First-principles data

crystal & symmetry & case & theory & remark & result \\
\hline
Al4Sb3P & P-43m & -3% biaxial strain in the (001) plane, other dimensions held & PET-OMat-S+D3(BJ) (machine-learned potential) & - & strain energy per atom 21.64 meV/atom; direction-averaged in-plane stress σ$_{ip}$ (positive for tension) -4.631 GPa \\
ZnSO$_{4}$ & F$\bar{4}$3m & at p = 6 GPa & GW (G₀W₀@PBE) & - & calculated band gap E$_{g}$ 8.36 eV \\
ordered InP$_{0.5}$Sb$_{0.5}$ & R3m & +0.8% equibiaxial strain in (11$\bar{2}$0) & DFT-PBEsol & - & strain perpendicular to the (11$\bar{2}$0) plane -0.593 % \\
SnSi$_{5}$Ge$_{6}$ & Pm & uniaxially strained by +1.6% along [100] & DFT-PBE & doubtful: the gap is so narrow that the bands may be crossed or inverted & calculated band gap E$_{g}$ 0.09 eV \\
Ca3GeN & Pm-3m & - & MS2 & - & electronic density of states near the Fermi level (within about 0.2 eV) 0.728 states/eV per atom \\
HfGeSi4N8 & R3m & - & PET-MAD-S 1.6 (machine-learned potential) & - & cell volume per atom 9.4 Å³ per atom \\
Sc2AlN3 & P-3m1 & - & SevenNet-0 (machine-learned potential) & - & G$_{VRH}$ 105.7 GPa; E$_{VRH}$ 276.7 GPa; elastic stiffness constant C$_{11}$ 392.1 GPa; elastic stiffness constant C$_{12}$ 183.5 GPa; elastic stiffness constant C$_{13}$ 148.6 GPa; elastic stiffness constant C$_{33}$ 425.0 GPa \\
SnSi11 & Cm & -2.25% uniaxial strain along [001] & DFT-PBE & - & unit-cell edge length a 17.25 Å; b 3.937 Å; c-axis lattice parameter 7.698 Å; mass density 2.787 g cm⁻³; average nearest-neighbor distance ⟨d$_{NN}$⟩ 2.363 Å; shortest Si nearest-neighbour distance 2.330 Å \\
CaRu$_{2}$ZrO$_{6}$ & R32 & at p = 10 GPa & DFT-r2SCAN & - & magnetic moment 0.20 μB/atom \\
Rb2MnTe2 & Ibam & at 2 GPa & DFT-PBEsol & - & calculated band gap E$_{g}$ 0.60 eV \\
Hg2MgZnS4 & P3m1 & P3m1 order with 10% unlike pairs & PBE+D3(BJ) & doubtful: it includes the strain energy of another functional's geometry & configurational energy relative to the ordered P3m1 structure containing 40% unlike pairs -1.637 meV/atom \\
Na$_{2}$Zn$_{2}$CSe & P4mm & uniaxially strained by +1.5% along [110] & PET-OMat-S (machine-learned potential) & - & strain energy per atom 0.928 meV/atom; σ$_{uniaxial}$ (tensile > 0) 1.114 GPa \\